First-principles data

Ti2BiSb (P2_1, monoclinic)
functional: MS-PBEl
remark: doubtful: it includes the strain energy of another functional's geometry
TiBi–TiSb mixing energy (P213 endmembers as reference): 7.076 meV per atom